DFT results

crystal; space group; system; theory; remark; result
monoclinic Cl2O5Sb4; P21/c; holes; r2SCAN with spin–orbit coupling; -; maximum power factor divided by relaxation time at 600 K with a Seebeck coefficient magnitude of at least 100 μV/K 18 ×10¹⁰ W/(m K² s)
trigonal HfSe6Zr2; P-3m1; -; HSE06 with spin–orbit coupling; -; "Sc (undoped, 600 K) 761 uV/K; Sc (undoped, 900 K) 567 uV/K"
Ce3Ir2B2N3; I4/mmm; -; r²SCAN; -; "size of the B NMR quadrupolar coupling CQ 0.881 MHz; highest ν_NQR(B) 0.441 MHz"
ζ-Fe2N-type W2C(010) on cubic ErAuSn(110); -; -; r2SCAN+rVV10 with HSE06 band edges; "this method failed a lab check: a barrier's change between two metals on one substrate; 4f levels left out"; "n-SBH 0.12 eV; p-SBH -0.10 eV"